crystal & case & theory & result \\
\hline
chlorinated monoclinic HfO₂(1̄11) with 2.3 terminal Cl per nm² and 6.9 bridging Cl per nm² & recoil ejection of Cl from the surface, one run with a 9.236 eV kick on the outermost Cl atom, surface bond count 1 (Cl-Hf), 50° from the outward normal at a random open azimuth, 1.31 nm² surface cell at 0 K & r2SCAN molecular dynamics & kinetic energy of the Cl along the normal (at 11.64 fs) 3.16 eV; kinetic energy of the Cl along the normal (at 25.7 fs) 2.38 eV; kinetic energy of the Cl along the normal (at 39.38 fs) 1.93 eV; kinetic energy of the Cl along the normal (at 55.43 fs) 1.56 eV; kinetic energy of the Cl along the normal (at 73.83 fs) 1.25 eV; kinetic energy of the Cl along the normal (at 94.5 fs) 1.07 eV \\
initially bare Ge(100), with buckled dimers (p(2×2)), then modified (added HCl: 3.1 per nm²) & recoil ejection of Cl from the surface, kick along the outward normal to the Cl atom, which has 1 Cl-Ge bond to the surface and is outermost, 1.28 nm² cell at 0 K, one trajectory after a recoil of 4.051 eV & r2SCAN molecular dynamics & kinetic energy of the Cl along the normal (at 13.11 fs) 3.09 eV; kinetic energy of the Cl along the normal (at 26.3 fs) 2.06 eV; kinetic energy of the Cl along the normal (at 41.7 fs) 1.31 eV; kinetic energy of the Cl along the normal (at 61.5 fs) 0.83 eV; kinetic energy of the Cl along the normal (at 87.9 fs) 0.55 eV \\